{"formula": "Cl6 K2 Na1 Pu1", "sg": "P2₁/c", "xc": "r2SCAN+rVV10", "energy above hull [meV/atom]": 35, "cohesive energy [eV/atom]": 3.82, "density [g/cm³]": 3.28, "formation energy with spin-orbit coupling [eV/atom]": -2.351}
{"formula": "Ce1 Na4 Np3 S8", "sg": "R-3m", "xc": "DFT-r2SCAN", "electron density of states mass [m_e]": 0.57, "effective density of conduction states at 300 K [per cm³]": 1.1e+19, "distance to the next conduction band of its spin [eV]": 0.00, "distance to the conduction bottom of the other spin [eV]": 0.52, "hole density of states mass [m_e]": 18, "effective density of valence states at 300 K [per cm³]": 1.9e+21}